DFT results

At the HSE06 level, HfNb2Ni6Ga3 in Immm (remark: doubtful: the cell and its end members may not have kept one structure) shows an energy of mixing from NbNi2Ga and HfNi2Ga in the Fm-3m structure of -3.249 meV/atom.